Calculated properties

- Sr2VN3 (C2/c): DFT (r2SCAN) Sr phonon band center 132 cm-1, V phonon band center 397 cm-1, N phonon band center 450 cm-1
- Sr2(NO3)(OH)3 (P-62m): DFT (r2SCAN) Sr phonon band center 135 cm-1, N phonon band center 933 cm-1, H phonon band center 1601 cm-1, O phonon band center 402 cm-1
- ZnAuF6 (P21/c): DFT (r2SCAN) Zn phonon band center 185 cm-1, Au phonon band center 169 cm-1, F phonon band center 290 cm-1
- TaON (tantalum oxynitride) (I41md): DFT (r2SCAN) Ta phonon band center 174 cm-1, O phonon band center 425 cm-1, N phonon band center 568 cm-1
- La2NiTiO6 (P21/c): r²SCAN+U La phonon band center 127 cm-1, Ni phonon band center 228 cm-1, Ti phonon band center 323 cm-1, O phonon band center 394 cm-1
- AgAuGa2Te4 (I-4): r²SCAN+rVV10 mean vibrational frequency 115 cm-1, T_D derived from the average phonon frequency 220 K, largest gap in the vibrational density of states (VDOS) 43 cm-1, E_ZPE 21.4 meV atom⁻¹, mass-specific isochoric heat capacity at 298 K 0.202 J g⁻¹ K⁻¹
- CuTiO3 (copper titanate) (P-1): DFT (r2SCAN) Cu phonon band center 202 cm-1, Ti phonon band center 309 cm-1, O phonon band center 440 cm-1
- CuMnAsS4 (Imma): DFT (r2SCAN) Cu phonon band center 128 cm-1, Mn phonon band center 199 cm-1, As phonon band center 138 cm-1, S phonon band center 230 cm-1
- Na3Ag3W2O6F6 (R-3): DFT (r2SCAN) Na phonon band center 175 cm-1, Ag phonon band center 78 cm-1, W phonon band center 190 cm-1, O phonon band center 435 cm-1, F phonon band center 287 cm-1
- In3AsS3 (Cm): r²SCAN+rVV10 In phonon band center 122 cm-1, As phonon band center 182 cm-1, S phonon band center 231 cm-1
- Ba2CoSbO6 (I4/mmm): r²SCAN+U Ba phonon band center 117 cm-1, Co phonon band center 212 cm-1, Sb phonon band center 235 cm-1, O phonon band center 379 cm-1
- Cu2Al2Te3S (C2): r²SCAN+rVV10 Cu phonon band center 121 cm-1, Al phonon band center 291 cm-1, Te phonon band center 119 cm-1, S phonon band center 265 cm-1
- BiNi2InO6 (R3): r²SCAN+U Bi phonon band center 155 cm-1, Ni phonon band center 226 cm-1, In phonon band center 168 cm-1, O phonon band center 428 cm-1
- CdPtF6 (R-3): DFT (r2SCAN) Cd phonon band center 129 cm-1, Pt phonon band center 195 cm-1, F phonon band center 324 cm-1
- NaLa2(CO3)3F (P-6m2): DFT (r2SCAN) Na phonon band center 187 cm-1, La phonon band center 138 cm-1, C phonon band center 1013 cm-1, O phonon band center 500 cm-1, F phonon band center 218 cm-1
- Ba2ScGaS5 (Cmc21): r²SCAN+rVV10 Ba phonon band center 93 cm-1, Sc phonon band center 207 cm-1, Ga phonon band center 173 cm-1, S phonon band center 226 cm-1
- β-tellurium dioxide (Pbca): r²SCAN+rVV10 Te phonon band center 180 cm-1, O phonon band center 404 cm-1
- PaCl5 (C2/c): r²SCAN+rVV10 Pa phonon band center 114 cm-1, Cl phonon band center 166 cm-1
- KCuGaF6 (P21/c): DFT (r2SCAN) K phonon band center 99 cm-1, Cu phonon band center 203 cm-1, Ga phonon band center 260 cm-1, F phonon band center 302 cm-1
- CuGaS2 (Pmn21): DFT (r2SCAN) Cu phonon band center 117 cm-1, Ga phonon band center 170 cm-1, S phonon band center 275 cm-1
- Bi2CuF12 (P-1): r²SCAN+rVV10 Bi phonon band center 148 cm-1, Cu phonon band center 216 cm-1, F phonon band center 291 cm-1
- RbNbO(AsO4)Cl (P4/nmm): DFT (r2SCAN) Rb phonon band center 64 cm-1, Nb phonon band center 243 cm-1, As phonon band center 332 cm-1, O phonon band center 452 cm-1, Cl phonon band center 145 cm-1
- YAg2ScO4 (P-3m1): DFT (r2SCAN) Ag phonon band center 102 cm-1, Y phonon band center 199 cm-1, Sc phonon band center 238 cm-1, O phonon band center 419 cm-1
- La6MoO12 (R-3): DFT (r2SCAN) La phonon band center 138 cm-1, Mo phonon band center 239 cm-1, O phonon band center 361 cm-1
- SrAuScS3 (P21/m): DFT (r2SCAN) mean vibrational frequency 181 cm-1, T_D derived from the average phonon frequency 348 K, largest gap in the vibrational density of states (VDOS) 0 cm-1, E_ZPE 33.7 meV atom⁻¹, mass-specific isochoric heat capacity at 298 K 0.326 J g⁻¹ K⁻¹
- Cu3AsSeS3 (Cm): DFT (r2SCAN) mean vibrational frequency 182 cm-1, T_D derived from the average phonon frequency 349 K, largest gap in the vibrational density of states (VDOS) 21 cm-1, E_ZPE 33.9 meV atom⁻¹, mass-specific isochoric heat capacity at 298 K 0.419 J g⁻¹ K⁻¹
- Rb3Fe2S4 (Pnma): r²SCAN+rVV10 Rb phonon band center 78 cm-1, Fe phonon band center 193 cm-1, S phonon band center 216 cm-1
- K2MnF5·H2O (P21/m): r²SCAN+U K phonon band center 121 cm-1, Mn phonon band center 307 cm-1, O phonon band center 345 cm-1, H phonon band center 1714 cm-1, F phonon band center 264 cm-1
- Cs2Mo3O9(SeO3) (P63): DFT (r2SCAN) Cs phonon band center 54 cm-1, Mo phonon band center 276 cm-1, Se phonon band center 263 cm-1, O phonon band center 440 cm-1
- Cu2ZrTe2S (C2/m): DFT (r2SCAN) Cu phonon band center 133 cm-1, Zr phonon band center 162 cm-1, Te phonon band center 119 cm-1, S phonon band center 251 cm-1
- Ba6TeS5 (C2/m): r²SCAN+rVV10 Ba phonon band center 87 cm-1, Te phonon band center 96 cm-1, S phonon band center 170 cm-1
- huntite-type thulium aluminum borate: DFT (r2SCAN) Tm phonon band center 119 cm-1, Al phonon band center 425 cm-1, B phonon band center 920 cm-1, O phonon band center 556 cm-1